Simulation summary

HCl (No. 221), at 1.5 GPa / HSE06 / density of states within about 0.2 eV of the Fermi energy: 0.569 states/eV per atom / mean magnitude of the group velocity on the Fermi surface: 5.276 10⁵ m/s
CoAsS$_{3}$ (No. 12), on the lattice of CoPS3 / LAK / density of states within about 0.2 eV of the Fermi energy: 0.120 states/eV per atom
δ-Al$_{3}$Ni$_{2}$, +1.5% shear strain between [1-100] and [0001] / PBEsol / density of states within about 0.2 eV of the Fermi energy: 0.263 states/eV per atom / ΔE vs. the undeformed cell: 0.856 meV per atom / τ$_{shear}$: 1.393 GPa
Zr4B2SbS (P-6m2) / TM / density of states within about 0.2 eV of the Fermi energy: 0.361 states/eV per atom
CdSnO$_{2}$ (No. 122) / r²SCAN / density of states within about 0.2 eV of the Fermi energy: 0.122 states/eV per atom
Zr4Co (Ibam) / PBEsol / density of states within about 0.2 eV of the Fermi energy: 1.408 states/eV per atom
Nb2ZrS4Te2 (P-3m1) / rev-vdW-DF2 / density of states within about 0.2 eV of the Fermi energy: 0.624 states/eV per atom
Ta$_{3}$SiC (No. 63) / rVV10 / density of states within about 0.2 eV of the Fermi energy: 0.418 states/eV per atom
Ru2PtAl4 (R-3m) / r²SCAN / density of states within about 0.2 eV of the Fermi energy: 0.411 states/eV per atom / G$_{H}$: 71.33 GPa / VRH Young's modulus: 188.6 GPa / elastic stiffness constant C$_{11}$: 301.9 GPa / elastic stiffness constant C$_{12}$: 127.6 GPa / elastic stiffness constant C$_{13}$: 118.5 GPa
MnFe$_{4}$Pd$_{4}$Ni (No. 99) / MS1 / density of states within about 0.2 eV of the Fermi energy: 0.579 states/eV per atom / near-E$_{F}$ spin polarization: -49.00 % / maximum atom-resolved spin moment: 3.734 μB
Hf6Ga2Si (P4/mmm) / r²SCAN / density of states within about 0.2 eV of the Fermi energy: 0.912 states/eV per atom
SbB$_{2}$NAs$_{2}$ (No. 44), at 3 GPa / MS-B86bl / density of states within about 0.2 eV of the Fermi energy: 0.224 states/eV per atom
Ti8Re (I4/mmm) / r²SCAN / density of states within about 0.2 eV of the Fermi energy: 1.777 states/eV per atom
HfTiVSe$_{6}$ (No. 156) / rev-vdW-DF2 / density of states within about 0.2 eV of the Fermi energy: 0.379 states/eV per atom / near-E$_{F}$ spin polarization: 42.37 % / maximum atom-resolved spin moment: 1.183 μB
LaMnSiN (No. 129), -3.6% uniaxial strain along [001] / rVV10+SOC / density of states within about 0.2 eV of the Fermi energy: 0.369 states/eV per atom / maximum atom-resolved spin moment: 1.334 μB / magnitude of the largest atomic orbital magnetic moment: 0.027 μB
MnAgCuAl (No. 216), +2% biaxial strain in the (001) plane, other dimensions held / r²SCAN / density of states within about 0.2 eV of the Fermi energy: 0.347 states/eV per atom / mean magnitude of the group velocity on the Fermi surface: 8.229 10⁵ m/s / near-E$_{F}$ spin polarization: -23.47 % / maximum atom-resolved spin moment: 3.942 μB / ΔE vs. the undeformed cell: 8.153 meV per atom / half-trace of the in-plane stress tensor (compression negative): 4.219 GPa
In$_{4}$BSb$_{5}$ (No. 166) / r²SCAN / density of states within about 0.2 eV of the Fermi energy: 0.510 states/eV per atom
CaSc2Pt3 (P4/mmm), +3% uniaxial strain along [001] / SCAN / density of states within about 0.2 eV of the Fermi energy: 0.512 states/eV per atom
FePt$_{6}$Pd (No. 123) / WC / density of states within about 0.2 eV of the Fermi energy: 1.073 states/eV per atom / near-E$_{F}$ spin polarization: -7.23 % / maximum atom-resolved spin moment: 3.209 μB
TbPdC$_{2}$ (No. 38) / PBEsol+SOC / density of states within about 0.2 eV of the Fermi energy: 2.065 states/eV per atom / maximum atom-resolved spin moment: 5.588 μB / magnitude of the largest atomic orbital magnetic moment: 1.843 μB
CuAuSn (I4/mmm), +3.6% uniaxial strain along [100], other dimensions held / r²SCAN / density of states within about 0.2 eV of the Fermi energy: 0.297 states/eV per atom / ΔE vs. the undeformed cell: 9.010 meV per atom / uniaxial stress (tension positive): 4.288 GPa
SrCuZnAs$_{2}$ (No. 119) / PBEsol / density of states within about 0.2 eV of the Fermi energy: 0.344 states/eV per atom
NbSeS (No. 166) / SCAN / density of states within about 0.2 eV of the Fermi energy: 0.614 states/eV per atom
MnPtNi$_{2}$ (No. 123) / HSE06 / density of states within about 0.2 eV of the Fermi energy: 0.261 states/eV per atom / near-E$_{F}$ spin polarization: -36.53 % / maximum atom-resolved spin moment: 4.038 μB